hybrid DFT (HSE06) predicts that Mo at the Ga position (Mo_Ga) in ordered Ga0.25Al0.75P (No. 215) (atomically ordered alloy) has a shortest Mo–P bond length, q = +1 of 2.37 angstrom, an off-center displacement of Mo (charge state +1) of 0.01 angstrom, a shortest Mo–P bond length, q = 0 of 2.41 angstrom, an off-center displacement of Mo (charge state 0) of 0.08 angstrom, a shortest Mo–P bond length, q = -1 of 2.45 angstrom and an off-center displacement of Mo (charge state -1) of 0.01 angstrom.